Computed values

Crystal & Space group & System & Functional & Remark & Heat of formation [eV/atom] \\
\hline
Mg6SnS8 & Fm-3m & - & PBEsol & - & -1.3 \\
MgNbNi$_{2}$ & P4/mmm, #123 & - & PBEsol & - & -0.2 \\
ordered Ba$_{0.5}$Sr$_{1.5}$BiInS$_{5}$ & Cm, #8 & - & PET-OMat-S+D3(BJ) (machine-learned potential) & - & -1.4 \\
AlBF4 & I-42m & - & HSE06 & - & -2.4 \\
TlInBi2S4 & R-3m & 1 + 1 superlattice & r2SCAN+rVV10+SOC & - & -0.4 \\
NbRhGe & F$\bar{4}$3m, #216 & - & MACE-MPA-0 (machine-learned potential) & - & -0.5 \\
HfPt$_{2}$Ga & P6$_{3}$/mmc, #194 & - & PET-MAD-S 1.6 (machine-learned potential) & - & -1.1 \\
GaAl$_{2}$As$_{3}$ & Immm, #71 & - & PBEsol & - & -0.2 \\
Rb$_{3}$K$_{2}$AgSb$_{2}$ & R$\bar{3}$m, #166 & - & HSE06 & - & -0.5 \\
Ag$_{2}$InGaGeO$_{6}$ & C2, #5 & - & SCAN & - & -1.4 \\
VTa$_{2}$W$_{3}$ & P4/mmm, #123 & - & AM05 & doubtful: it includes the strain energy of another functional's geometry & -0.1 \\
Ti$_{3}$Mo & Cmcm, #63 & - & HSE06 & - & 0.0 \\
HfTaCN & Pmma & - & HSE06 & doubtful: it includes the strain energy of another functional's geometry & -1.0 \\
CaMgSi & P4/nmm, #129 & - & r2SCAN & - & -0.5 \\
Hf3TiCN3 & I4mm & - & r2SCAN & - & -1.7 \\
Ra$_{2}$YMoO$_{6}$ & Fm$\bar{3}$m, #225 & - & LDA & doubtful: it includes the strain energy of another functional's geometry & -3.2 \\
hexagonal Cr₂ZnB & P6₃/mmc, #194 & - & HSE06 & - & 0.6 \\
LiInS$_{2}$ & R$\bar{3}$m, #166 & - & LAK & - & -1.2 \\
Na$_{3}$Ir$_{3}$SeS$_{5}$ & Cm, #8 & - & HSE06 & - & -0.8 \\
Sc4PtIr3 & I4/mmm & - & HSE06 & doubtful: it includes the strain energy of another functional's geometry & -1.2 \\
MgCdZnSe2S & C2 & - & optB88-vdW & doubtful: it includes the strain energy of another functional's geometry & -0.9 \\
Ta$_{4}$Nb$_{4}$Ni$_{3}$Pd & I4mm, #107 & - & MACE-MPA-0 (machine-learned potential) & - & -0.2 \\
Ba2MgTeO6 & Fm-3m & - & r2SCAN & - & -2.6 \\
InSn & P4/mmm & - & PBEsol & - & 0.0 \\